Calculated properties

[HSE] OsBr4 (Cmmm), Sb substituting for Os, 1 in 6 (remark: doubtful: the moment doesn't fit the electron count, so bands are partly filled on this k-mesh): calculated widest gap near the Fermi level = 0.409 eV, calculated gap between filled and empty levels = 0.000 eV, net spin moment of the cell = 2 μB, largest spin moment on one atom = 1.494 μB
[EAM (force field)] intermetallic Ti₃MoPt (Cmcm): shear modulus (Hill average) = 50.93 GPa, Young's modulus (Hill average) = 138.1 GPa, Poisson's ratio (Hill average) = 0.356, longitudinal speed of sound in a polycrystal = 5.148 km/s, transverse speed of sound in a polycrystal = 2.434 km/s, elastic Debye temperature = 318.4 K
[r²SCAN] In8P7Sb (R3m), neutral Cu interstitial, 48-atom cell: largest shift of a host atom = 0.106 Å
[HISS] Sc4Cu2GaAl (R-3m): density of states within about 0.4 eV of the Fermi level = 0.405 states/eV per atom
[HSE] ordered Na₂Al₀.₅Ga₀.₅F₅ (C2/m): volume = 12.8 Å³ per atom
[LDA] intermetallic Pd₃In₇ (Im3̄m), hafnium at the indium position (7-fold site), 1 out of 28 (remark: doubtful: it includes the strain energy of another functional's geometry): substitution energy = 0.62 eV
[HSE] Ta4NbC5 (I4/m), (001) surface, 6.7 Å film: density of states within about 0.2 eV of the Fermi level = 0.250 states/eV per atom
[HSE] CsSnTe₂S (P1̄), antimony at the sulfur position, 1 out of 6 (remark: doubtful: it includes the strain energy of another functional's geometry): substitution energy = 2.09 eV
[HSE] Ge₃P₄ (P4̄3m), indium at the germanium position, 1 out of 24: calculated widest gap near the Fermi level = 0.682 eV, calculated gap between filled and empty levels = 0.000 eV
[r²SCAN] intermetallic MnFe₂Co(110) slab (Pmm2), slab thickness = 5.7 Å: magnetic moment = 2.89 μB per atom
[TM] NbAs₂ (niobium diarsenide) (C2/m), nickel at the arsenic position (8-fold site), 1 out of 24 (remark: doubtful: it includes the strain energy of another functional's geometry): substitution energy = 2.55 eV
[N12] BaCaGe (Pnma), Na substituting for Ca, 1 in 8 (remark: doubtful: it includes the strain energy of another functional's geometry): substitution energy = 1.01 eV
[GGA-PBEsol] KLaHfZrO₆ (Cm) (remark: doubtful: the cell and its end members may not have kept one structure): energy of mixing from KLaZr2O6 and KLaHf2O6 in the C2/m structure = 0.174 meV/atom
[HSE] CdHg3ZnTe5 (R3m), (11-20) surface, 9.1 Å film: calculated smallest direct gap = 1.629 eV
[HISS] Pd2Sn (Pnma), Mg substituting for Sn, 1 in 8: density of states within about 0.4 eV of the Fermi level = 0.237 states/eV per atom
[r²SCAN] YbTaO₄ (ytterbium tantalate) (P2/c), (010) face, slab thickness = 10.7 Å: surface energy = 0.81 J/m²
[r²SCAN] vanadium cobalt arsenide (VCoAs), (110) film, ~8 Å thick, indexed on the ordered crystal's axes, outermost Co replaced by Fe (remark: doubtful): work function = 4.56 eV
[PET-OMAD-S (machine-learned potential)] Ag₂HgSiSe₃Te (Cm): lowest optical phonon at the zone centre (negative if imaginary) = 21.21 cm⁻¹
[SevenNet-0 (machine-learned potential)] In3AlP4 (R-3m), neutral Al interstitial, 32-atom cell, from the pure elements: formation energy = 0.95 eV
[r²SCAN] ordered In₀.₂₅Ga₀.₇₅P₀.₅As₀.₅ (P3m1), neutral vacant arsenic site (next to 4 Ga), supercell of 32 atoms (remark: doubtful): net spin moment of the cell = 0.450 μB, largest spin moment on one atom = 0.057 μB
[LDA] Y5PtAu4 (P4/mmm), (101) surface, 10.4 Å film: density of states within about 0.2 eV of the Fermi level = 0.736 states/eV per atom
[optPBE-vdW] intermetallic RhPt₈Pd₂(001) slab (C2/m), slab thickness = 17.8 Å: density of states within about 0.2 eV of the Fermi level = 1.840 states/eV per atom
[GGA-PBEsol] MgSnSi₂O₇ (C2), gallium at the silicon position, 1 out of 6: substitution energy = 5.41 eV
[HSE] CaIr2Ge2 (I4/mmm), neutral Ar interstitial, 25-atom cell, from the pure elements (remark: doubtful: it includes the strain energy of another functional's geometry): formation energy = 7.26 eV